Calculated properties

formula  symmetry  system  functional  result  expt.
Ni20Be3B6  Fm-3m  -  r²SCAN  ρ<sub>calc</sub> 7.81 g/cm³; signed distance to the hull of all other phases (positive above) 33 meV/atom; cohesion energy 5.14 eV atom⁻¹; N(E<sub>F</sub>) 0.42 per eV per atom  -
Be2Si  Fm-3m  -  HSEsol  ρ<sub>calc</sub> 2.11 g/cm³  -
PbBi2S4  R-3m  -  r2SCAN+rVV10  ρ<sub>calc</sub> 6.84 g/cm³; signed distance to the hull of all other phases (positive above) 27 meV/atom; cohesion energy 3.42 eV atom⁻¹  PbBi2S4 (galenabismuthite, Pnma): density = 7.04 g/cm³ (298 K)
BaLa<sub>2</sub>ZnS<sub>5</sub> (barium lanthanum zinc sulfide)  I4/mcm, tetragonal  -  PBE  ρ<sub>calc</sub> 4.83 g/cm³; signed distance to the hull of all other phases (positive above) 4 meV/atom; cohesion energy 4.87 eV atom⁻¹  -
Y<sub>3</sub>Fe<sub>2</sub>Mo<sub>2</sub>O<sub>13</sub> (yttrium iron molybdenum oxide)  P1, triclinic  -  r2SCAN+U  ρ<sub>calc</sub> 5.06 g/cm³; signed distance to the hull of all other phases (positive above) 199 meV/atom  -
TaNbS4  P-6m2  -  r2SCAN+rVV10  ρ<sub>calc</sub> 5.70 g/cm³; N(E<sub>F</sub>) 0.50 per eV per atom  -
UPtAsH  P3m1  -  r²SCAN  ρ<sub>calc</sub> 13.05 g/cm³; cohesion energy 4.89 eV atom⁻¹; N(E<sub>F</sub>) 0.348 per eV per atom  -
Ba<sub>2</sub>Pb<sub>2</sub>Pa<sub>2</sub>O<sub>11</sub> (barium lead protactinium oxide)  Amm2, orthorhombic  -  r²SCAN  ρ<sub>calc</sub> 7.10 g/cm³; signed distance to the hull of all other phases (positive above) 107 meV/atom; cohesion energy 5.79 eV atom⁻¹  -
F<sub>2</sub>HfNiO<sub>2</sub>  I4<sub>1</sub>md, tetragonal  -  r2SCAN+U  ρ<sub>calc</sub> 6.97 g/cm³  -
F<sub>3</sub>Ir<sub>2</sub>MnO<sub>5</sub>Rh  Pmn2<sub>1</sub>, orthorhombic  -  r2SCAN+U  ρ<sub>calc</sub> 8.30 g/cm³; signed distance to the hull of all other phases (positive above) 24 meV/atom; N(E<sub>F</sub>) 0.27 per eV per atom  -
BaZn<sub>2</sub>As<sub>2</sub> (barium zinc arsenide)  P-3m1, trigonal  -  r2SCAN+rVV10  ρ<sub>calc</sub> 5.85 g/cm³; signed distance to the hull of all other phases (positive above) 46 meV/atom; cohesion energy 3.14 eV atom⁻¹  -
La<sub>2</sub>MnVO<sub>6</sub> (lanthanum manganese vanadium oxide)  R-3, rhombohedral  -  r2SCAN+U  ρ<sub>calc</sub> 6.43 g/cm³; signed distance to the hull of all other phases (positive above) 7 meV/atom  -
H<sub>2</sub>O<sub>2</sub>Zn  P2<sub>1</sub>, monoclinic  without spin polarization  r2SCAN+rVV10  ρ<sub>calc</sub> 3.94 g/cm³; cohesion energy 3.69 eV atom⁻¹  H2O2Zn (orthorhombic, P212121): density = 3.053 g/cm³ (298 K)
FeVO<sub>4</sub> (iron vanadium oxide)  Cmcm, orthorhombic  -  r2SCAN+U  ρ<sub>calc</sub> 3.96 g/cm³; signed distance to the hull of all other phases (positive above) 4 meV/atom  FeVO4 (P-1): density = 3.68 g/cm³
C15 HfW<sub>2</sub>  Fd-3m, cubic  -  r2SCAN+rVV10  ρ<sub>calc</sub> 16.75 g/cm³; signed distance to the hull of all other phases (positive above) -157 meV/atom; cohesion energy 7.98 eV atom⁻¹; N(E<sub>F</sub>) 0.36 per eV per atom  density = 16.8 g/cm³ (approximate)
LiCaAlF6  P-31c  -  r²SCAN  ρ<sub>calc</sub> 3.00 g/cm³; signed distance to the hull of all other phases (positive above) -19 meV/atom; cohesion energy 5.26 eV atom⁻¹  density = 2.99 g/cm³ (trigonal, 300 K)
O<sub>4</sub>SbTa  Cmcm, orthorhombic  -  PBE  ρ<sub>calc</sub> 7.10 g/cm³; signed distance to the hull of all other phases (positive above) 61 meV/atom; cohesion energy 6.05 eV atom⁻¹  O4SbTa (stibiotantalite, Pna21): density = 7.53 g/cm³ (calculated from X-ray cell)
Fe2UO6  P21  -  r²SCAN  ρ<sub>calc</sub> 6.94 g/cm³; signed distance to the hull of all other phases (positive above) 47 meV/atom; cohesion energy 5.87 eV atom⁻¹  -
BaFeO<sub>3</sub> (barium iron oxide)  C2/m, monoclinic  -  r²SCAN  ρ<sub>calc</sub> 6.18 g/cm³; signed distance to the hull of all other phases (positive above) 11 meV/atom; cohesion energy 5.30 eV atom⁻¹  BaFeO3 (perovskite type): density = 6.303 g/cm³ (X-ray cell volume)
Th<sub>2</sub>Te (thorium telluride)  P4/nmm, tetragonal  -  r2SCAN+rVV10  ρ<sub>calc</sub> 10.78 g/cm³; cohesion energy 5.74 eV atom⁻¹; N(E<sub>F</sub>) 1.209 per eV per atom  -
RbLi2ScSb2  P-3m1, No. 164  -  r²SCAN  ρ<sub>calc</sub> 3.95 g/cm³; signed distance to the hull of all other phases (positive above) 33 meV/atom; cohesion energy 3.00 eV atom⁻¹  -
TlMoCl4  C2/c  -  r2SCAN+rVV10  ρ<sub>calc</sub> 4.97 g/cm³; cohesion energy 3.52 eV atom⁻¹  -
Ga2AlS3Cl3  Pc, No. 7  -  PBE  ρ<sub>calc</sub> 2.36 g/cm³; cohesion energy 3.50 eV atom⁻¹  -
LaBiS<sub>3</sub> (lanthanum bismuth sulfide)  Pnma, orthorhombic  -  r²SCAN  ρ<sub>calc</sub> 5.82 g/cm³; signed distance to the hull of all other phases (positive above) 23 meV/atom; cohesion energy 4.47 eV atom⁻¹  -
CsKMnFe4O9  Cmcm, orthorhombic  -  r2SCAN+U  ρ<sub>calc</sub> 4.57 g/cm³; signed distance to the hull of all other phases (positive above) 22 meV/atom  -
O<sub>6</sub>TaTeY  P2<sub>1</sub>, monoclinic  -  PBE  ρ<sub>calc</sub> 6.70 g/cm³; signed distance to the hull of all other phases (positive above) 61 meV/atom; cohesion energy 6.17 eV atom⁻¹  -
F<sub>16</sub>GeSiTh<sub>2</sub>  Pm, monoclinic  -  r2SCAN+rVV10  ρ<sub>calc</sub> 4.97 g/cm³; signed distance to the hull of all other phases (positive above) 41 meV/atom; cohesion energy 5.47 eV atom⁻¹  -
Li<sub>2</sub>BaF<sub>4</sub> (lithium barium fluoride)  P6<sub>3</sub>22, hexagonal  -  r²SCAN  ρ<sub>calc</sub> 3.74 g/cm³; cohesion energy 4.77 eV atom⁻¹  -
Ba-Pd-Ag-In compound BaPd<sub>2</sub>Ag<sub>2</sub>In  Cmmm, orthorhombic  -  r²SCAN  ρ<sub>calc</sub> 8.51 g/cm³; cohesion energy 3.50 eV atom⁻¹; N(E<sub>F</sub>) 0.44 per eV per atom  -
LiAg<sub>3</sub>Bi<sub>2</sub>O<sub>6</sub> (lithium silver bismuth oxide)  P6<sub>3</sub>22, hexagonal  -  r²SCAN  ρ<sub>calc</sub> 7.50 g/cm³; signed distance to the hull of all other phases (positive above) 18 meV/atom; cohesion energy 3.53 eV atom⁻¹  -
CsBeSbAs  I4/mmm  -  PBE  ρ<sub>calc</sub> 4.71 g/cm³; signed distance to the hull of all other phases (positive above) 100 meV/atom; cohesion energy 2.74 eV atom⁻¹; N(E<sub>F</sub>) 0.59 per eV per atom  -
NaBiAl<sub>2</sub>O<sub>6</sub> (sodium bismuth aluminum oxide)  R3, rhombohedral  -  r²SCAN  ρ<sub>calc</sub> 5.98 g/cm³; signed distance to the hull of all other phases (positive above) 116 meV/atom; cohesion energy 4.94 eV atom⁻¹  -